Computed values

formula & symmetry & system & functional & remark & result & measured \\
\hline
D022 Al3Zr & - & - & HISS & without LO-TO splitting & highest zone-center phonon frequency 354 cm-1 & - \\
Sc2GaAl2N5 & I-4m2 & - & GGA-PBEsol & - & mean electron effective mass 0.44 m_e & - \\
Al2In4NAs5 & Pm & - & LDA & - & theoretical band gap 0.0 eV & - \\
Ba2HgCu & R3m & - & GGA-PBEsol & without LO-TO splitting & highest zone-center phonon frequency 136 cm-1 & - \\
Bi2O3 & R3m & - & HSE06+D3 & - & density 8.201 g/cm³; mean distance to the nearest neighbour 2.138 Å; lattice constant a 6.563 Å; lattice constant c 7.588 Å; mean distance from the Bi site to its 3 nearest neighbours 2.216 Å & Bi2O3 (monoclinic, P21/c): density = 9200 kg/m³, or 9.2 g/cm³ \\
Mn2Sr2OTe2F2 & I4/mmm & [110] axis strained uniaxially by -0.5% & EV93 & - & largest spin moment on one atom 4.229 μB & - \\
θ-TaN & - & - & PET-OMAD-S (machine-learned potential) & - & elastic constant C44 186.5 GPa; highest zone-centre vibration of the computed cell 544.0 cm⁻¹; Poisson's ratio (Hill average) 0.237; longitudinal speed of sound in a polycrystal 6.179 km/s; transverse speed of sound in a polycrystal 3.627 km/s; elastic Debye temperature 544.4 K & - \\
Ba4Nb2O9 & P63/m & - & DSH & - & theoretical band gap 6.7 eV & - \\
D022 VNi3 & I4/mmm & - & r²SCAN & - & lowest optical phonon at the zone centre (negative if imaginary) 213.9 cm⁻¹ & - \\
ordered Hf0.5Zr0.5Ni & Amm2 & - & SevenNet-l3i5 (machine-learned potential) & - & volume 17 Å³/atom & - \\
Ga5IrTi3 & P-62m & - & LDA & - & volume 15 Å³/atom & - \\
AgTi & P-6m2 & - & GGA-PBEsol & - & density of states within about 0.2 eV of the Fermi level 0.758 states/eV per atom; Drude plasma energy (mean over directions) 3.083 eV; Drude plasma energy (in the basal plane) 3.442 eV; Drude plasma energy (along c) 2.193 eV; resistivity times mean free path, ρλ (mean over directions) 18.44 10⁻¹⁶ Ω m²; resistivity times mean free path, ρλ (in the basal plane) 14.67 10⁻¹⁶ Ω m² & - \\